## CuAgCdSnS₂Te₂ [No. 5]
LDA+U results
atomic volume: 25.6 Å3/atom